Computed values

tetragonal V2Ru [I4/mmm], iron-on-ruthenium substitution (Fe_Ru), 1 out of 9
functional: r2SCAN
substitution energy: 1.22 eV

scheelite-type scandium vanadate [I4_1/a], arsenic-on-vanadium substitution (As_V), 1 out of 8
functional: PBEsol
substitution energy: 3.56 eV

AgFeZr2F11 [C2/m], Hf substituting for Zr, 1 in 4
functional: HSE06
remark: doubtful: it includes the strain energy of another functional's geometry
substitution energy: -0.09 eV

cubic MnNi3S4 [P-43m], chromium-on-manganese substitution (Cr_Mn), 1 out of 4
functional: LDA
remark: doubtful: it includes the strain energy of another functional's geometry
substitution energy: -0.08 eV

orthorhombic Mg5Zn2In [Fmmm], cadmium-on-indium substitution (Cd_In), 1 out of 4
functional: HSE06
substitution energy: 0.08 eV

rhombohedral germanium monotelluride, titanium-on-germanium substitution (Ti_Ge), 1 out of 16
functional: TM
remark: doubtful: it includes the strain energy of another functional's geometry
substitution energy: -0.41 eV

orthorhombic ordered PbS0.5Te0.5 [Pmc2_1], bismuth-on-lead substitution (Bi_Pb) (6-fold site), 1 out of 16
functional: PBEsol
substitution energy: 0.81 eV

monoclinic In4HgTe3 [P2/c], bismuth-on-tellurium substitution (Bi_Te) (site 2 of 3), 1 out of 12
functional: vdW-DF2
remark: doubtful: it includes the strain energy of another functional's geometry
substitution energy: 0.93 eV

orthorhombic La2Pd3AgGe4 [C222], silicon-on-germanium substitution (Si_Ge) (site 1 of 3), 1 out of 12
functional: r2SCAN
substitution energy: -0.12 eV

orthorhombic SrO6Cl2 [Fdd2], sulfur-on-chlorine substitution (S_Cl), 1 out of 8
functional: PBEsol
substitution energy: -3.53 eV

rhombohedral ordered Sn0.1875Si0.3125Ge0.5 [R3m], arsenic-on-germanium substitution (As_Ge) (site 5 of 8), 1 out of 24
functional: r2SCAN+SOC
remark: doubtful: it includes the strain energy of another functional's geometry
substitution energy: 0.62 eV

orthorhombic MnAl6, antimony-on-aluminum substitution (Sb_Al) (site 1 of 3), 1 out of 24
functional: HSE06
substitution energy: 0.93 eV